Compound & Case & Method & Remark & Bader effective charge of tungsten in the ground state [e] & net Bader charge of the core-ionized tungsten atom, core-hole charge included [e] & CLS_max − CLS_min for W 4f7/2 over like atoms (initial state) [eV] \\
\hline
bare W(110) & surface W atom (bonded to 10 W, and to C of the adsorbate; level with the adsorbate-free surface's top heavy atom; one of 3 alike) beside the adsorbed product of the step Ru(dmbd)(CO)3 → Ru(dmbd)(CO)2* + CO* (dmbd = 2,3-dimethylbutadiene), coverage 0.88 per nm² & r2SCAN on r2SCAN+rVV10 geometries & the product may have lower forms & 0.36 & -0.25 & 0.19 \\